Computed values

At the DFT-PBEsol level, Cd3STeSe (Pmm2) (superlattice with a 2 + 2 repeat) shows a mean distance from Te to its 4 nearest neighbours of 2.785 Å.